Simulation summary

low-density a-InGaZnO4 (ρ = 4.75 g/cm³), O atom (of a hydroxyl; neighbours In at 2.13 Å (which has 5 O), In at 2.14 Å (6 O); H at 0.965 Å; 0.96 Å from the defect) at interstitial H (charge +1; as a hydroxyl; nearest metals In at 2.6 Å, In at 2.7 Å, Zn at 3.0 Å, Zn at 3.6 Å and Zn at 3.8 Å); r²SCAN (remark: such values missed their lab check; a learned potential made the glass); ¹⁷O NMR quadrupolar coupling parameter C_Q: -6.87 MHz; EFG tensor asymmetry: 0.85